DFT results

SnGeSe4, sheet
functional: DFT (r2SCAN)
lattice parameter along the a axis: 3.722 Å
b: 6.461 Å
thickness between the outermost atoms: 3.099 Å

titanium tantalum silicide (Ti2TaSi6) (#21)
functional: r2SCAN-L
mean density of states in a window of roughly ±0.2 eV centred on EF: 0.295 states/eV per atom

TiAl2 (Pmmn), (001) surface, 8.4 Å film
functional: DFT (PBEsol)
mean density of states in a window of roughly ±0.2 eV centred on EF: 0.873 states/eV per atom

Heusler YAg2In(110) slab, 7.3 Å film
functional: r2SCAN+rVV10
surface formation energy: 1.3 J/m2

strontium lanthanum zinc silicide (SrLaZn2Si2), film, in (11-20) orientation,, about 8 Å thick (on the ordered crystal's own axes), with Gd for the outermost La
functional: DFT (r2SCAN)
remark: doubtful: the cells may be in different spin or electronic states, so their differences needn't come from the stated change
vacuum work function: 3.6 eV

NbWS2Te2 (#8), 2D sheet, 2 layers
functional: TM
calculated Eg: 0.0 eV

strontium gallium germanide (Sr2Ga2Ge) (#12)
functional: hybrid DFT (HSE06)
remark: doubtful: it includes the strain energy of another functional's geometry
heat of formation: -0.5 eV/atom

Rh5Pt2 intermetallic (#139), (100) face, 4.0 Å film
functional: hybrid DFT (HSE06)
remark: doubtful: it includes the strain energy of another functional's geometry
surface formation energy: 2.3 J/m2

Mo3MnAl2C2 (P3m1), (11-20) surface, 5.9 Å film
functional: hybrid DFT (HSE06)
mean density of states in a window of roughly ±0.2 eV centred on EF: 0.329 states/eV per atom
spin polarisation of the electronic states near the Fermi level: 0.44 %
largest local magnetic moment (spin contribution): 3.296 μ_B

Ni6GaAl5 (Cmmm), neutral Ga-on-Ni antisite (next to 6 Al and 2 Ga), 36-atom cell
functional: optPBE-vdW
mean density of states in a window of roughly ±0.4 eV centred on EF: 0.376 states/eV per atom

ordered Hg0.6Zn0.4S (#8)
functional: DFT (r2SCAN)
V/N: 23 Å³/atom

Sc4RuCu2Ga (R-3m), (10-10) surface, 6.6 Å film
functional: DFT (PBEsol)
surface formation energy: 1.7 J/m2